[PET-OMat-S+D3(BJ) (machine-learned potential)] perovskite SrHfS3 (Pnma), (100) surface, 7.0 Å film: specific surface energy = 0.78 J/m2
[PET-MAD-S 1.6 (machine-learned potential)] O6 Pb1 Ra1 Te1 (P312, trigonal) (remark: without LO-TO splitting): highest phonon wavenumber at q = 0 (without LO–TO splitting) = 637 1/cm
[PBEsol] Al2 O7 Si2 (P2₁/c, monoclinic): B_0 = 139 GPa
[HISS] Co1 Ir1 (P3̄m1, trigonal), (101̄1) facet, d_slab = 8.8 Å (remark: doubtful): WF = 4.53 eV
[r²SCAN+SOC] ordered Ga₀.₅Al₀.₅Sb (C222, orthorhombic), Te_Sb center, x_Te = 16.7%: near-Fermi-level density of states (DOS, window half-width ≈ 0.4 eV) = 0.339 states/eV per atom
[r²SCAN] Pt1 Se1 Te1 (P3m1, trigonal): near-Fermi-level density of states (DOS, window half-width ≈ 0.4 eV) = 0.328 states/eV per atom
[LDA] Ag2 F5 Zn1 (Cmcm, orthorhombic), (010) facet, d_slab = 10.8 Å: WF = 7.56 eV
[SOGGA] Sc6IrRh3Cu2 (Cm) (remark: doubtful: it includes the strain energy of another functional's geometry): heat of formation = -0.71 eV atom⁻¹
[HSE06] NaO2Br (P21/c), neutral O vacancy (4-fold site), 32-atom cell, from the pure elements (remark: doubtful: it includes the strain energy of another functional's geometry): defect formation energy = 0.02 eV
[r²SCAN] YRu2Ge2 (I4/mmm), Sb substituting for Ge, 1 in 10: near-Fermi-level density of states (DOS, window half-width ≈ 0.4 eV) = 0.472 states/eV per atom
[optB86b-vdW] Ru1 Zr5 (P4/mmm, tetragonal), Ti_Zr center (site 3 of 3), 1/20 substitution: near-Fermi-level density of states (DOS, window half-width ≈ 0.4 eV) = 1.178 states/eV per atom
[HISS] kesterite CZTSe: calculated energy separation between the highest filled and lowest empty states = 1.413 eV
[r²SCAN+SOC] Sr2MgPd4Sb3 (P-4m2), Bi substituting for Sb (5-fold site), 16.7% Bi: near-Fermi-level density of states (DOS, window half-width ≈ 0.4 eV) = 0.410 states/eV per atom
[r²SCAN+SOC] C2 Hf4 N3 Ti1 (Immm, orthorhombic): near-Fermi-level density of states (DOS, window half-width ≈ 0.4 eV) = 0.308 states/eV per atom
[PBEsol] In1 La1 Mg1 Sr1 (F4̄3m, cubic), neutral Mg_La center, 32-atom host supercell: average outward displacement of the defect's nearest neighbors = -0.117 angstrom, largest displacement magnitude among host-lattice atoms = 0.176 angstrom
[r²SCAN] Al8 Eu1 Fe4 (I4/mmm, tetragonal), neutral V_Fe center, 26-atom host supercell: near-Fermi-level density of states (DOS, window half-width ≈ 0.4 eV) = 0.788 states/eV per atom, DOS spin polarization near E_F = 18.20 %, total magnetic moment per cell = 28.12 Bohr magnetons, maximum local spin moment = 6.717 Bohr magnetons